HSE06 ΔSCF on r²SCAN+rVV10 geometries predicts that a Mo atom (bonded to 2 O and 2 Cl, and to O of the surface) of intact adsorbed MoO2Cl2 on HfO2(001) (monoclinic, aminated, 3.8 bridging NH2 + 3.8 bridging OH per nm²) (surface concentration Γ = 0.95 nm⁻²) (remark: its lab check passed, but had no case like this; the surface is metastable, as it has a lower form; its calibration, in a metal, may not carry over; less sure, as electrons probably drifted into a level that the hole pulls down; functionals disagree widely; less sure for a transition metal in a compound) has a binding energy Eb of the molybdenum 3d5/2 level with respect to the vacuum level of the surface without adsorbates (calibrated to one measured line) of 237.63 eV.